HfZrO4 (Pc), Al on Zr's site next to F on O's site, polar orthorhombic phase, Hf and Zr in alternate (001) planes, charge -1, spin 1/2, on the O site with 1 Hf and 2 Zr at a mean 2.11 Å, about C1 symmetry, nucleus: Hf with 7 O at 2.05 to 2.25 Å, 3.44 Å from the atom with the most spin | r2SCAN on HSE06 geometries (remark: hardly checked against measurements for such a metal; the isotropic part lacks core polarization) | isotropic ¹⁷⁷Hf hyperfine coupling a 28.0 MHz | axial ¹⁷⁷Hf hyperfine coupling b (A∥ = a + 2b) -0.76 MHz
SiH2I adsorbed on Si-terminated MnP-type RhSi(011) (axes b < a < c) precovered with 8.8 Cl per nm², 1.58 nm² cell | RPBE//rev-vdW-DF2 (remark: the same calculation in rev-vdW-DF2 missed its lab check on clean surfaces) | formation energy (against SiH4(g), HI(g) and H2(g)) -0.24 eV | change in adsorption energy from the clean surface (positive if weaker) 1.22 eV
bilayer of GaSe-type GaInS2 (S-In-Ga-S from the bottom) on PtSe2 in AbC BaaB stacking, site order bottom to top, uppercase = anion, coherently strained layers | optB86b-vdW (remark: not checked against measurements; sensitive to the choice of valence shells) | energy relative to AbC AccA stacking 1.21 meV per unit cell | interlayer spacing between the facing atomic planes 2.972 Å
tetragonal P42/nmc Hf0.5Zr0.5O2 co-doped with Y on 12.5% of cation sites and F on 6.25% of anion sites, zero stress, one Hf14Zr14Y4O60F4 special quasirandom structure (SQS) | PBEsol (remark: not checked against measurements; the tetragonal cell is distorted, and is tetragonal only on average; the atoms moved further after the cell was relaxed, which leaves some stress) | shortest edge of the pseudocubic cell 5.097 Å | middle edge of the pseudocubic cell 5.100 Å | longest edge of the pseudocubic cell 5.209 Å
TaI5* → TaI4* + I* on H-precovered, Al-terminated Al3Ta(110) (17.2 H/nm²), slab cell with a surface area of 1.4 nm² | harmonic transition-state theory on RPBE//rev-vdW-DF2 (remark: the surface itself rearranges; it may split as it lands; the search may have missed a lower arrangement of the layer; may include a further rebuilding of the surface; may be too fast, as any rise to the separated fragments isn't counted) | log10 of the forward rate constant in s⁻¹ (200 °C) 10.7 | log10 of the forward rate constant in s⁻¹ (300 °C) 11.0 | log10 of the forward rate constant in s⁻¹ (400 °C) 11.1
H added to a regular Si-Si bond near the interface of SiO2 on Si-strained Si0.75Ge0.25(001), located in Si0.75Ge0.25, interface 1 at a distance of 1.5 Å | HISS (remark: one site in one model; the passivant doesn't stay bonded at the defect; the defect moves or rebonds away from this site; not checked against measurements) | binding energy (positive if bound) relative to a free H atom (charge 0 before and after) 2.00 eV | binding energy (positive if bound) relative to a free H atom (Fermi level at the VBM of Si0.75Ge0.25) 2.17 eV | binding energy (positive if bound) relative to a free H atom (Fermi level at mid-gap of Si0.75Ge0.25) 2.00 eV | binding energy (positive if bound) relative to a free H atom (Fermi level at the CBM of Si0.75Ge0.25) 2.10 eV
elementary step N2O* → N2* + O* on CH2CHCH2-covered Ru(0001) with 2.9 preadsorbed CH2CHCH2 per nm², slab cell with a surface area of 1.02 nm² | optB88-vdW//rev-vdW-DF2 (remark: the same calculation in rev-vdW-DF2 missed its lab check on clean surfaces' barriers) | activation barrier from the adsorbed reactant 0.11 eV | reverse activation barrier from the separately adsorbed products 2.88 eV | energy of the transition state relative to the gas-phase reactant -1.41 eV
hexagonal BN, O-O pair (ON–ON), at the measured lattice, charge -1, spin 1/2, about C1 symmetry, nucleus: N with 3 B at 1.40 to 1.45 Å, 2.39 Å from the atom with the most spin | HSE06 (remark: the sign means little, as η is near 1) | quadrupole coupling eQVzz/h of ¹⁴N -0.58 MHz | field-gradient asymmetry η 0.99